First-principles data

Formula  System  Functional  Remark  Adsorption energy (negative if bound) [eV]
acetic acid adsorbed on amorphous SiO2 with 2.1 OSiMe3 and 2.1 OH per nm²  coverage 0.69 per nm², intact  r2SCAN+rVV10  not checked against measurements; one small patch, and a learned potential made the glass; the surface is metastable, as it has a lower form; at best metastable, as a reacted form is lower in r2SCAN+rVV10  -0.78